Q: What does r2SCAN meta-GGA give for Fe3Ni13 in P-6m2?
A: The volumetric mass density is 8.97 g cm⁻³, the energy relative to the most stable decomposition products is 20 meV per atom, the cohesive energy of the solid is 4.73 eV atom⁻¹ and the electronic DOS g(E_F) is 0.74 per eV per atom.